At the DFT-HSE06 level, Na2Cu3O4 [C2/m] shows a computed energy gap of 2.65 eV.
At the DFT-r2SCAN level, Be6C2O3 [R-3c, rhombohedral] shows a theoretical density of 1.38 g/cm^3, a signed distance to the hull of all other phases (positive above) of 855 meV/atom and an atomization energy per atom of 5.12 eV per atom.